Simulation summary

Task: estimate the DFT (r2SCAN) result for As5 Cs3 O9 (space group #157).
Answer: heat of formation -1.54 eV per atom

Q: What does DFT (r2SCAN) give for Gd1 Mn1 Si1 (space group #129)?
A: The ρ is 6.74 g/cc, the signed distance to the hull of all other phases (positive above) is -37 meV atom⁻¹, the crystal binding energy relative to isolated atoms is 4.63 eV per atom and the density of states at the Fermi level is 0.37 per eV per atom.

Q: What does DFT (r2SCAN) give for Ba1 Ge4 Li2 Th3 (space group #166)?
A: The heat of formation is -0.73 eV per atom.

Q: What does r2SCAN+rVV10 give for Cl5 Cs3 I1 Sc1 (space group #15)?
A: The heat of formation is -2.34 eV per atom.